First-principles data

Mn$_{2}$CoNi [Pmmm, orthorhombic] | DFT (PBE) | volume: 11.2 Å³ per atom